tantalum tungsten nitride (TaWN2) (P3m1, No. 156), +4.5% (0001) biaxial strain
functional: PBE
volume: 13.2 Å³/atom

Sr2AlVO6 (P4/mmm)
functional: PET-OMat-S (machine-learned potential)
volume: 11.4 Å³/atom

indium aluminum fluoride (InAl2F9) (P4/mmm, No. 123)
functional: mBJ
hole mass (harmonic mean over directions): 3.810 m_e

iridium nickel silicide (IrNiSi) (F-43m, No. 216)
functional: PBE
volume: 14.3 Å³/atom

titanium niobium oxide (TiNbO4) (Pca2_1, No. 29), -3.6% (100) biaxial strain
functional: PBE
net magnetic moment: 0.12 μB/atom

potassium scandium titanium oxide (KScTi2O6) (P4/mmm, No. 123)
functional: PBE
formation energy: -2.78 eV/atom

ordered Sn0.25Si0.25Ge0.5 (Pm, No. 6), Pm chemical order, 44% hetero-pairs
functional: PET-MAD-S 1.6 (machine-learned potential)
volume: 24.9 Å³/atom

GaBNAs (P-6m2, No. 187), at p = 1 GPa
functional: r2SCAN+rVV10
volume: 16.8 Å³/atom

copper cadmium sulfide (CuCdS2) (P-4m2, No. 115)
functional: PBE
remark: without LO-TO splitting
highest zone-center phonon frequency: 278 cm-1

ZrSi7C8 (P3m1)
functional: MACE-MPA-0 (machine-learned potential)
lowest optical phonon at the zone centre (negative if imaginary): -52.81 cm⁻¹

Zn4S3Te (P3m1)
functional: PET-MAD-S 1.6 (machine-learned potential)
lowest optical phonon at the zone centre (negative if imaginary): 44.31 cm⁻¹

ordered In0.5Al0.5As0.5Sb0.25P0.25 (P1, No. 1)
functional: PBE
volume: 27.2 Å³/atom